Simulation summary

r²SCAN+U predicts that Bi2Mn3O9 in I23 has an incompressibility of 114 GPa. derived from r²SCAN and from the RPA on formation and cohesion (on r²SCAN's orbitals) gives hexagonal Pd2Ge in P-62m an unsigned error in the DFT E_form relative to RPA of 0.04 eV per atom. r2SCAN meta-GGA predicts that Co3PdCu4Be2 in P4/mmm has an incompressibility of 175 GPa. r2SCAN meta-GGA gives a (10-11)-oriented BeWN2 surface in R3m (remark: may be polar) a surface formation energy of 2.54 J/m2. r²SCAN+U predicts that VOF in Cmmm has a formation energy per atom of -2.73 eV per atom. the learned potential PET-MAD, at its own relaxed structure and not DFT's predicts that Ti2Zn5Si in Pbam has a V0 (MLIP-relaxed structure) of 14.29 Å³ per atom, a formation energy from a machine learning potential at its own optimized geometries of -0.342 eV per atom and a ΔE_MLIP vs. competing phases (all phases MLIP-relaxed) of 2 meV/atom. r2SCAN meta-GGA predicts that MgSi5 in P31m has a formation energy per atom of 0.02 eV per atom. r²SCAN+rVV10 gives SnCF8 in P-421m a formation energy per atom of -2.35 eV per atom. r2SCAN meta-GGA gives Ag3Sn2Ge3P6 in I-43m a mass density of 5.47 g cm⁻³, an E_hull (compound itself excluded from the hull) of -12 meV/atom and an atomization energy per atom of 3.43 eV per atom. r2SCAN meta-GGA gives ordered In0.25Al0.75N in Pmn21 a volume per atom of 11.5 Å³ per atom. r²SCAN+U predicts that CaFeSn(PO4)3 in R3c has an incompressibility of 133 GPa. DFT (PBEsol) predicts that ordered Zr0.25Ti0.75Mn2 in P3m1 has a G of 59 GPa and a modulus of elasticity in tension of 162 GPa. r2SCAN meta-GGA predicts that Mn2Fe2Co in R3m has a net magnetization of 0.00 μB per atom. r2SCAN meta-GGA gives In8C in Fm-3m a formation energy per atom of 0.38 eV per atom. r²SCAN+rVV10 gives LaNbF7 in P-1 a mass density of 5.33 g cm⁻³, an E_hull (compound itself excluded from the hull) of 19 meV/atom and an atomization energy per atom of 5.74 eV per atom. r2SCAN meta-GGA predicts that Cu4GeO4 in P4/mmm has a mass density of 5.49 g cm⁻³, an E_hull (compound itself excluded from the hull) of 323 meV/atom, an atomization energy per atom of 4.05 eV per atom and a D(EF) of 0.34 per eV per atom. r2SCAN meta-GGA gives a (100)-oriented Fe5Co3 surface in Im-3m a surface formation energy of 2.92 J/m2. r2SCAN meta-GGA gives CuPtSc2O6 in C2/m a net magnetization of 0.00 μB per atom. r²SCAN+rVV10 predicts that a (110)-oriented CaY2S4 surface in P2/m has a surface formation energy of 0.79 J/m2. r2SCAN meta-GGA predicts that Cr7Ge in P21/m has a largest atomic magnetic moment of 2.84 Bohr magnetons, a magnetic polarization J of 0.00 T and a magnitude of the spin polarisation of the Fermi-level density of states of 0.00 %. HSE06+D3 predicts that Sc2VTe5 in C2/m has a mass density of 6.14 g cm⁻³. r2SCAN meta-GGA gives LaAu2InO4 in P-3 a mass density of 9.20 g cm⁻³, an E_hull (compound itself excluded from the hull) of 98 meV/atom and an atomization energy per atom of 4.81 eV per atom. r2SCAN meta-GGA gives MgZn3O4 in I4/mmm a G of 87 GPa and a modulus of elasticity in tension of 226 GPa. r2SCAN meta-GGA predicts that Ba3YInSb4 in P21/c has a volume per atom of 40.7 Å³ per atom.